First-principles data

compound & system & functional & remark & quadrupole coupling C_Q of ⁷¹Ga [MHz] & field-gradient asymmetry η \\
\hline
reduced-density amorphous InGaZnO$_{4}$ (ρ = 5.24 g cm⁻³) & Ga atom (bonded to 4 O; 3.66 Å from the defect) at an O vacancy (charge 0; the missing O was bonded to 2 In and 2 Zn; nearest metals In at 1.5 Å, Zn at 2.3 Å, In at 2.3 Å, Zn at 3.3 Å and Ga at 3.4 Å) & r²SCAN & such values missed their lab check; a learned potential made the glass & 16.2 & 0.61 \\